Q: What does HSE06 on r2SCAN+rVV10 geometries give for a free-standing (112)-oriented anatase TiO$_{2}$ film (I41/amd, 6 cation layers thick) (with 1 × (O replaced by NH) on each face per 29 Å² cell) (remark: not checked against measurements; these methods wrongly put other TiO2 phases below rutile)?
A: The energy relative to the bulk rutile (P42/mnm) phase and free NH3 and H2O at 0 K is 346.2 meV per cation and the energy of the crystal that it was cut from relative to the bulk rutile (P42/mnm) phase is -91.7 meV per cation.